Calculated properties

ZnCuIr$_4$Sn$_4$ (C2/m) by HSE -> calculated energy gap 0.00 eV
SrAgAsO4 (Cmcm) by HSE -> calculated energy gap 3.18 eV